Computed values

formula & space group & case & functional & result \\
\hline
TaVAl & Imma & - & r2SCAN & lattice constant a 4.965 Å; lattice constant b 5.080 Å; lattice constant c 7.311 Å; density 9.323 g/cm³; mean distance to the nearest neighbour 2.653 Å; mean distance from Al to its 12 nearest neighbours 2.754 Å \\
InSnSb & F$\bar{4}$3m & in the unit cell of AgSnSb & HISS+SOC & theoretical band gap 0.00 eV \\